1. Mg₂LuCo₉ (P6₃/mmc, #194): GGA-PBE net magnetic moment 1.06 μB/atom
2. VAlO₃ (R3̄, #148), biaxially strained by -4.5% in the (0001) plane, cell otherwise fixed: GGA-PBEsol net magnetic moment 0.20 μB/atom
3. cubic tetranickel nitride: WC net magnetic moment 0.29 μB/atom
4. Mn₃Fe₃Sn₂ (P6̄m2, #187), biaxially strained by +1% in the (0001) plane, cell otherwise fixed: GGA-PBEsol net magnetic moment 1.40 μB/atom
5. Mn4SiGe3 (R3): GGA-PBE net magnetic moment 0.96 μB/atom
6. CsLuMn2O6 (P-6m2), at 1.5 GPa: GGA-PBE net magnetic moment 0.59 μB/atom
7. FeSbO4 (Cmmm), +1.2% uniaxial strain along [010]: GGA-PBEsol net magnetic moment 0.00 μB/atom
8. BaSrRu₂O₆ (Imm2, #44), pressure: 20 GPa: rev-vdW-DF2 net magnetic moment 0.24 μB/atom